DFT results

Cs2Cd2AsBi (P4mm) / TM / mean atomic volume: 33.8 Å^3/atom
ordered SrZr0.5Ti0.5O3 (#14) / rigid-ion Morse (force field) / Hill-averaged shear modulus GH: 77.66 GPa / Young's modulus (Voigt–Reuss–Hill average): 200.6 GPa / VRH Poisson's ratio: 0.291 / polycrystalline longitudinal elastic wave velocity vl: 7.117 km/s / shear sound speed (polycrystalline): 3.862 km/s / Debye temperature derived from elastic moduli: 544.4 K
AlCuIrNb (#131) / DFT (r2SCAN) / density of electronic states g(E) within roughly 0.4 eV on either side of the Fermi level: 0.483 states/eV per atom / relative energy vs. F-43m ordering: 161.1 meV atom⁻¹
PbPd6La (#123) / OFR2 / density of electronic states g(E) within roughly 0.2 eV on either side of the Fermi level: 0.256 states/eV per atom